Simulation summary

Crystal & Symmetry & System & Method & Result & measured \\
\hline
WTe2 & - & sheet, -0.8% biaxial strain in its plane & GGA-PBEsol & lowest optical phonon at the zone centre (negative if imaginary) 121.8 cm⁻¹ & - \\
Al$_{4}$B$_{4}$NP$_{7}$ & Cm & - & SevenNet-0 (machine-learned potential) & lowest optical phonon at the zone centre (negative if imaginary) -480.6 cm⁻¹ & - \\
CsKBr2 & P-3m1 & - & GGA-PBE & lowest optical phonon at the zone centre (negative if imaginary) 47.22 cm⁻¹; mean electronic relative permittivity 2.533 & - \\
Ba4HgCdSn2 & R-3m & - & GGA-PBE & lowest optical phonon at the zone centre (negative if imaginary) 31.31 cm⁻¹ & - \\
β-carborundum & - & -3% strain applied along the [110] axis & GFN1-xTB (tight binding) & lowest optical phonon at the zone centre (negative if imaginary) 689.2 cm⁻¹ & - \\
GaInN$_{4}$Sc$_{2}$ & I4/mmm & - & GGA-PBEsol & lowest optical phonon at the zone centre (negative if imaginary) -39.02 cm⁻¹ & - \\
NbSe$_{5}$Ta & I4mm & - & SevenNet-0 (machine-learned potential) & lowest optical phonon at the zone centre (negative if imaginary) -64.78 cm⁻¹ & - \\
HfS2 & P-3m1 & on the lattice of HfSe2 & r2SCAN+rVV10 & lowest optical phonon at the zone centre (negative if imaginary) 142.1 cm⁻¹ & - \\
Al$_{4}$Ni$_{3}$ & C2/m & - & GGA-PBEsol & lowest optical phonon at the zone centre (negative if imaginary) 124.5 cm⁻¹ & - \\
hexagonal-diamond germanium & - & applied [1$\bar{1}$00]–[0001] shear of +4.5% & PET-OMAD-S (machine-learned potential) & lowest optical phonon at the zone centre (negative if imaginary) 53.67 cm⁻¹ & - \\
AsGa$_{6}$P$_{4}$Sb & Cm & lattice parameters set to In$_{6}$P$_{4}$SbAs values & PET-OMAD-S+D3(BJ) (machine-learned potential) & lowest optical phonon at the zone centre (negative if imaginary) 71.98 cm⁻¹ & - \\
NbZr3O8 & I4/mmm & - & r²SCAN & lowest optical phonon at the zone centre (negative if imaginary) -206.3 cm⁻¹ & - \\
3R-MoSSe & - & - & PBE+D3(BJ) & lowest optical phonon at the zone centre (negative if imaginary) 206.4 cm⁻¹ & - \\
O$_{4}$Sr$_{3}$Zn & Pm$\bar{3}$m & - & rigid-ion Morse (force field) & lowest optical phonon at the zone centre (negative if imaginary) -238.0 cm⁻¹ & - \\
C15 Fe$_{2}$Zr & Fd$\bar{3}$m & - & SevenNet-0 (machine-learned potential) & lowest optical phonon at the zone centre (negative if imaginary) 136.1 cm⁻¹ & - \\
hcp aluminium & P6$_{3}$/mmc & (0001) plane strained biaxially by -0.8% & MEAM (force field) & lowest optical phonon at the zone centre (negative if imaginary) 118.6 cm⁻¹ & - \\
ordered Hf$_{0.5}$Zr$_{0.5}$S$_{2}$ & P$\bar{3}$m1 & (0001) plane strained biaxially by +3% & SevenNet-l3i5+D3(BJ) (machine-learned potential) & lowest optical phonon at the zone centre (negative if imaginary) 30.39 cm⁻¹ & - \\
CrSe2 & P63/mmc & +1% biaxial strain in the (0001) plane & r2SCAN+rVV10 & lowest optical phonon at the zone centre (negative if imaginary) 24.80 cm⁻¹ & - \\
fluorite-type CoSi2 & Fm-3m & -1.5% biaxial strain in the (111) plane & PET-OMAD-S (machine-learned potential) & lowest optical phonon at the zone centre (negative if imaginary) 333.0 cm⁻¹ & - \\
Fe$_{2}$GaRu & Fm$\bar{3}$m & - & SevenNet-l3i5 (machine-learned potential) & lowest optical phonon at the zone centre (negative if imaginary) -52.55 cm⁻¹ & - \\
CoNiSi$_{4}$ & P4/mmm & +1% strain applied along the [001] axis & PET-OMat-S (machine-learned potential) & lowest optical phonon at the zone centre (negative if imaginary) 162.9 cm⁻¹ & - \\
Co$_{2}$Fe$_{3}$ & Fmmm & - & EAM (force field) & lowest optical phonon at the zone centre (negative if imaginary) 40.99 cm⁻¹ & - \\
zinc-blende copper monobromide & - & -0.8% strain applied along the [110] axis & PET-MAD-S 1.6 (machine-learned potential) & lowest optical phonon at the zone centre (negative if imaginary) 136.4 cm⁻¹ & - \\
CdHgSe$_{3}$Zn & P3m1 & - & PBE+D3(BJ) & lowest optical phonon at the zone centre (negative if imaginary) 20.10 cm⁻¹ & - \\
SnSi4Ge5 & Cm & - & PET-OMat-S (machine-learned potential) & lowest optical phonon at the zone centre (negative if imaginary) 56.85 cm⁻¹ & - \\
hexagonal La2O3 & P-3m1 & -3% biaxial strain in the (0001) plane & GGA-PBEsol & lowest optical phonon at the zone centre (negative if imaginary) 103.2 cm⁻¹; mean electronic relative permittivity 4.851; long-wavelength refractive index (mean over directions) 2.203; birefringence (extraordinary less ordinary index) -0.049 & unstrained La2O3 (P-3m1): electronic permittivity 4 (from refractive index squared), refractive index 2 \\
cadmium pyrovanadate (Cd$_{2}$V$_{2}$O$_{7}$) & Fd$\bar{3}$m & - & PET-OMat-S+D3(BJ) (machine-learned potential) & lowest optical phonon at the zone centre (negative if imaginary) -324.5 cm⁻¹ & - \\
PbSe$_{3}$Sn$_{2}$ & P$\bar{3}$m1 & -1.5% strain applied along the [0001] axis & GGA-PBEsol & lowest optical phonon at the zone centre (negative if imaginary) 43.20 cm⁻¹ & - \\
InGa3Tl2P6 & P-4m2 & - & PET-OMAD-S (machine-learned potential) & lowest optical phonon at the zone centre (negative if imaginary) 35.38 cm⁻¹ & - \\
double perovskite MgO$_{6}$Pb$_{2}$Te & Fm$\bar{3}$m & (001) plane strained biaxially by -0.75% & r²SCAN & lowest optical phonon at the zone centre (negative if imaginary) -111.0 cm⁻¹ & - \\
lead hafnium oxide (PbHfO$_{3}$) & P4mm & lattice parameters set to PbTiO$_{3}$ values & GGA-PBEsol & lowest optical phonon at the zone centre (negative if imaginary) 60.84 cm⁻¹ & - \\
TaTiRu2 & P4/mmm & - & MACE-MPA-0 (machine-learned potential) & lowest optical phonon at the zone centre (negative if imaginary) 99.41 cm⁻¹ & - \\